- CaSnC4N4S4 (C2): AK13 (remark: doubtful) hole mass (harmonic mean over directions) 1.934 m_e
- AgZn2GaS4 (I-42m, no. 121): mBJ hole mass (harmonic mean over directions) 1.512 m_e
- NaLiTe (P42/mmc, no. 131): TPSS hole mass (harmonic mean over directions) 0.600 m_e
- Pb4ZnS5 (I-4m2, no. 119): PBEsol hole mass (harmonic mean over directions) 0.635 m_e
- Sc2O2Se (P-3m1, no. 164): r2SCAN hole mass (harmonic mean over directions) 0.504 m_e
- Ge2Sb2S2Te3 (R3m, no. 160): rev-vdW-DF2 hole mass (harmonic mean over directions) 0.966 m_e, shear modulus (Hill average) 16.52 GPa, Young's modulus (Hill average) 42.67 GPa, elastic constant C11 68.11 GPa, elastic constant C12 31.14 GPa
- InSiP (R3m, no. 160): PBEsol hole mass (harmonic mean over directions) 0.206 m_e, shear modulus (Hill average) 39.39 GPa, Young's modulus (Hill average) 99.99 GPa, elastic constant C11 126.3 GPa, elastic constant C12 46.83 GPa
- In2SeBr2Cl2 (Fmmm): LDA hole mass (harmonic mean over directions) 0.235 m_e, highest zone-centre vibration of the computed cell 248.4 cm⁻¹, energy of mixing from In2SeCl4 and In2SeBr4 in the I4/mmm structure -1.013 meV/atom
- Sr2Sc2Si2PN5 (P1, no. 1): HLE17 (remark: doubtful) hole mass (harmonic mean over directions) 1.164 m_e
- MgH2CdO2Cl2 (P3m1): r2SCAN hole mass (harmonic mean over directions) 1.252 m_e
- BaSrAl4S4Se4 (C222): LDA hole mass (harmonic mean over directions) 0.783 m_e, energy of mixing from BaAl2S2Se2 and SrAl2S2Se2 in the Cccm structure 2.909 meV/atom
- La5Lu3O12 (Pm, no. 6): r2SCAN hole mass (harmonic mean over directions) 2.459 m_e, highest zone-centre vibration of the computed cell 573.9 cm⁻¹
- Tl2PbGeBr6 (R3): MS0 hole mass (harmonic mean over directions) 0.348 m_e
- ordered RbSbS0.5Te0.5Se (P1, no. 1): PBEsol (remark: doubtful) hole mass (harmonic mean over directions) 2.134 m_e
- BaZnS2 (R-3m, no. 166): PBEsol hole mass (harmonic mean over directions) 0.902 m_e, shear modulus (Hill average) 3.08 GPa, Young's modulus (Hill average) 8.91 GPa, elastic constant C11 32.79 GPa, elastic constant C12 20.79 GPa
- CsLi2Sb (R-3m, no. 166): AM05 hole mass (harmonic mean over directions) 0.312 m_e
- CaZn3Te4 (P-4m2, no. 115): PBEsol+U hole mass (harmonic mean over directions) 0.702 m_e
- CsTl2NbSe4 (I-42m, no. 121): PBEsol hole mass (harmonic mean over directions) 0.534 m_e, shear modulus (Hill average) 5.97 GPa, Young's modulus (Hill average) 16.21 GPa, elastic constant C11 52.85 GPa, elastic constant C12 9.24 GPa
- ZnInGaS3Te (P1): PBEsol hole mass (harmonic mean over directions) 0.362 m_e, shear modulus (Hill average) 21.38 GPa, Young's modulus (Hill average) 54.42 GPa, highest zone-centre vibration of the computed cell 331.1 cm⁻¹, Poisson's ratio (Hill average) 0.273, longitudinal speed of sound in a polycrystal 3.866 km/s
- HfAuAl (F-43m, no. 216): LDA hole mass (harmonic mean over directions) 0.256 m_e, shear modulus (Hill average) 65.98 GPa, Young's modulus (Hill average) 171.8 GPa, elastic constant C11 213.3 GPa, elastic constant C12 109.8 GPa
- ordered Rb0.5K0.5AgTe (P-3m1, no. 164): r2SCAN hole mass (harmonic mean over directions) 0.182 m_e
- Cs2SrI3Cl (Immm, no. 71): PBEsol (remark: doubtful) hole mass (harmonic mean over directions) 1.657 m_e
- Mg2ZrO4 (C2/m, no. 12): OFR2 hole mass (harmonic mean over directions) 0.940 m_e
- BiSO3F (P21/m, no. 11): N12 hole mass (harmonic mean over directions) 1.368 m_e